According to HSE06 hybrid DFT, V_Zn⁰ in SrCa2Zn2Ga2 (R-3m) (28-atom cell) has a density of states within about 0.4 eV of the Fermi energy of 0.312 states/eV per atom. According to r2SCAN meta-GGA, Ni_Au in bcc Au (6.25% Ni) has a density of states within about 0.4 eV of the Fermi energy of 0.398 states/eV per atom. According to MS1, V_Pd⁰ (site 1 of 2) in Pd3Au12In (P4/mmm) (32-atom cell) has a density of states within about 0.4 eV of the Fermi energy of 0.326 states/eV per atom. At the r2SCAN+rVV10 level, Ir substituting for Pt (site 2 of 4) in Sc2NbPt9 (P4/mmm) (1 in 18) shows a density of states within about 0.4 eV of the Fermi energy of 0.418 states/eV per atom. According to r2SCAN meta-GGA, Mg_Ag in La4AgZn3 (P4/mmm) (1 in 4) has a density of states within about 0.4 eV of the Fermi energy of 0.901 states/eV per atom. According to HSE06 hybrid DFT, Ca substituting for Y in Mg4LaY (F-43m) (1 in 8) has a density of states within about 0.4 eV of the Fermi energy of 0.777 states/eV per atom. At the HISS level, a neutral Ga vacancy (4-fold site) in CaAg2Ga2 (P4/nmm) (30-atom cell) shows a density of states within about 0.4 eV of the Fermi energy of 0.380 states/eV per atom. According to DFT (PBEsol), Hf7ZrV6Fe6W4 (R3m) has a density of states within about 0.4 eV of the Fermi energy of 1.173 states/eV per atom, a spin polarization around the Fermi energy of -5.87 %, a maximum site-projected spin moment of 0.996 μ_B and an E_mix (ref. Zr4V3Fe3W2 and Hf4V3Fe3W2, both R-3m) of 0.314 meV/atom. At the HSE06 hybrid DFT level, Zn_Si⁰ in SrCaZn2Si2 (P-3m1) (24-atom cell) shows a density of states within about 0.4 eV of the Fermi energy of 0.234 states/eV per atom. According to v2-sregTM, TaMo2ReSe8 (Pmm2) has a density of states within about 0.4 eV of the Fermi energy of 0.424 states/eV per atom, a spin polarization around the Fermi energy of 2.74 % and a maximum site-projected spin moment of 0.221 μ_B. At the HSE06 hybrid DFT level, Ga_Zr⁰ in Zr3RhGa5 (P31m) (27-atom cell) shows a density of states within about 0.4 eV of the Fermi energy of 0.327 states/eV per atom. According to r2SCAN meta-GGA, Tl substituting for Al (13-fold site) in Mn2FeAl3 (P4/mmm) (1 in 12) has a density of states within about 0.4 eV of the Fermi energy of 0.648 states/eV per atom, a spin polarization around the Fermi energy of -31.91 %, a M_tot per cell of 25.79 μ_B and a maximum site-projected spin moment of 3.423 μ_B. At the r2SCAN+SOC level, Ti_V (site 2 of 4) in Nb3V8Al (P3m1) (1 in 24) shows a density of states within about 0.4 eV of the Fermi energy of 1.105 states/eV per atom. At the r2SCAN meta-GGA level, a neutral La vacancy (12-fold site) in La3Al4Si6 (P-3m1) (52-atom cell) shows a density of states within about 0.4 eV of the Fermi energy of 0.304 states/eV per atom. According to SG4, Yb2Ni12P7 (P-6) (remark: doubtful: the average over energy may be far from the value at the Fermi level itself, and can even change the other way) has a density of states within about 0.4 eV of the Fermi energy of 0.557 states/eV per atom. According to r2SCAN-L, Ag substituting for Cu in SrCu4As2 (P42/mnm) (1 in 16) has a density of states within about 0.4 eV of the Fermi energy of 0.236 states/eV per atom. At the DFT (PBEsol) level, Sb_In in L12 Ni3In (1 in 8) shows a density of states within about 0.4 eV of the Fermi energy of 1.128 states/eV per atom, a M_tot per cell of 4.114 μ_B and a maximum site-projected spin moment of 0.199 μ_B. At the r2SCAN meta-GGA level, K_Sr (11-fold site) in Sr6PtBi2 (P-62m) (1 in 18) shows a density of states within about 0.4 eV of the Fermi energy of 0.555 states/eV per atom. According to HSE06 hybrid DFT, a neutral Y vacancy (site 1 of 2) in CaY3Si8 (P-4m2) (24-atom cell) has a density of states within about 0.4 eV of the Fermi energy of 0.261 states/eV per atom. According to HSE06 hybrid DFT, Hf_Zr in Zr4Ru7Si6 (Im-3m) (1 in 8) has a density of states within about 0.4 eV of the Fermi energy of 0.308 states/eV per atom. According to DFT-LDA, Te_Si⁰ (site 1 of 2) in La5Si2Te (Fmmm) (32-atom cell) has a density of states within about 0.4 eV of the Fermi energy of 1.119 states/eV per atom. At the r2SCAN meta-GGA level, V_Al⁰ in TaCuAl2 (P4/mmm) (32-atom cell) shows a density of states within about 0.4 eV of the Fermi energy of 0.314 states/eV per atom. At the OFR2 level, Zr_Ru⁰ (next to 4 Hf and 4 Zr) in Hf3ZrRu4 (Pmmm) (32-atom cell) shows a density of states within about 0.4 eV of the Fermi energy of 0.433 states/eV per atom. According to optB88-vdW, Sn_i⁰ in Au3Ag7Sn (P3m1) (33-atom cell) has a density of states within about 0.4 eV of the Fermi energy of 0.291 states/eV per atom.